DFT results

DFT-HSE06 gives substitutional Ni on the Ti site (Ni_Ti) in anatase TiO2 (charge -2, spin 1, about D2d symmetry, nucleus: Ti with 6 O at 1.86 to 2.03 Å, 2.99 Å from the atom with the most spin, mean of 4 alike) (remark: hardly checked against measurements for such a metal) an isotropic ⁴⁷Ti hyperfine coupling a of 0.32 MHz and an axial ⁴⁷Ti hyperfine coupling b (A∥ = a + 2b) of -0.17 MHz.
DFT-HSE06 gives substitutional Ti on the Ga site (Ti_Ga) in zinc-blende GaP (F-43m, no. 216) (charge -1, spin 1, about Td symmetry, nucleus: Ti with 4 P at 2.45 Å, part of the defect and with the most spin) (remark: transition-metal guests' couplings missed their lab check; much of the isotropic part may be the PAW potential's error; the orbital term is left out, and may be large) an isotropic ⁴⁷Ti hyperfine coupling a of 22.6 MHz.
DD-PBE0 on HSE06 geometries gives substitutional Re on the Ti site (Re_Ti) in tetragonal SrTiO3 (charge +2, spin 1/2, about C1 symmetry, nucleus: Ti with 6 O at 1.89 to 2.01 Å, 3.95 Å from the atom with the most spin) (remark: hardly checked against measurements for such a metal; some of the distortion may be the host's own) an isotropic ⁴⁷Ti hyperfine coupling a of 1.30 MHz and an axial ⁴⁷Ti hyperfine coupling b (A∥ = a + 2b) of 0.26 MHz.
PBEsol on HSE06 geometries gives Ti on Hf's site next to interstitial O in monoclinic HfO2 (P21/c) (charge -1, spin 1/2, about C1 symmetry, nucleus: Ti with 7 O at 1.86 to 2.52 Å, part of the defect, 3.61 Å from the atom with the most spin) (remark: transition-metal guests' couplings missed their lab check; this charge is never the stable one) an isotropic ⁴⁷Ti hyperfine coupling a of -0.20 MHz and an axial ⁴⁷Ti hyperfine coupling b (A∥ = a + 2b) of -0.08 MHz.
r2SCAN on HSE06 geometries gives the Ti-Na pair (Ti_Mg–Na_Mg) in periclase (MgO) (charge 0, spin 1/2, about Cs symmetry, nucleus: Ti with 6 O at 1.98 to 2.12 Å, part of the defect and with the most spin) (remark: transition-metal guests' couplings missed their lab check; much of the isotropic part may be the PAW potential's error; the orbital term is left out, and may be large; in a test radical the isotropic part was over 25% off the all-electron value) an isotropic ⁴⁷Ti hyperfine coupling a of 26.7 MHz.
r2SCAN on HSE06 geometries predicts that the Ti-Be pair (Ti_Al–Be_Al) in wurtzite AlN (P63mc, no. 186) (charge +1, spin 1/2, about Cs symmetry, nucleus: Ti with 4 N at 1.91 Å, part of the defect, 5.0 Å from the atom with the most spin) (remark: transition-metal guests' couplings missed their lab check; in a test radical the isotropic part was over 25% off the all-electron value) has an isotropic ⁴⁷Ti hyperfine coupling a of -2.58 MHz and an axial ⁴⁷Ti hyperfine coupling b (A∥ = a + 2b) of -0.16 MHz.